First-principles data

Q: What does r2SCAN with HSE06's shift give for amorphous As23Sb19Se58 (remark: a learned potential made the glass)?
A: The n at 1550 nm is 3.081.

Task: estimate the r2SCAN with HSE06's shift result for amorphous Ge$_{0.37}$As$_{0.15}$Sb$_{0.13}$Te$_{0.35}$ (remark: a learned potential made the glass).
Answer: n at 1550 nm 4.818

Task: estimate the r2SCAN with HSE06's shift result for amorphous Sb$_{0.59}$Te$_{0.41}$ (remark: a learned potential made the glass).
Answer: n at 1550 nm 5.616

Task: estimate the r2SCAN with HSE06's shift result for amorphous Ge$_{0.38}$Se$_{0.62}$ (remark: a learned potential made the glass).
Answer: n at 1550 nm 2.715

Q: What does r2SCAN with HSE06's shift give for amorphous Ge$_{0.1}$Si$_{0.11}$Te$_{0.68}$Se$_{0.11}$ (remark: a learned potential made the glass)?
A: The n at 1550 nm is 3.981.

Task: estimate the r2SCAN with HSE06's shift result for amorphous Sb$_{0.51}$Se$_{0.49}$ (remark: a learned potential made the glass).
Answer: n at 1550 nm 4.108

Task: estimate the r2SCAN with HSE06's shift result for amorphous Ge$_{0.41}$Te$_{0.3}$Se$_{0.29}$ (remark: a learned potential made the glass).
Answer: n at 1550 nm 3.981

Task: estimate the r2SCAN with HSE06's shift result for amorphous Sb$_{0.4}$Se$_{0.23}$S$_{0.37}$ (remark: a learned potential made the glass).
Answer: n at 1550 nm 2.981

Task: estimate the r2SCAN with HSE06's shift result for amorphous Si19Ge15Sb12Se54 (remark: a learned potential made the glass).
Answer: n at 1550 nm 2.781

Task: estimate the r2SCAN with HSE06's shift result for amorphous Ge12Se44Te44 (remark: a learned potential made the glass).
Answer: n at 1550 nm 3.690

Task: estimate the r2SCAN with HSE06's shift result for amorphous Ge$_{0.1}$Si$_{0.37}$Se$_{0.53}$ (remark: a learned potential made the glass).
Answer: n at 1550 nm 2.531

Task: estimate the r2SCAN with HSE06's shift result for amorphous In$_{0.06}$Sb$_{0.2}$Te$_{0.74}$ (remark: a learned potential made the glass).
Answer: n at 1550 nm 4.922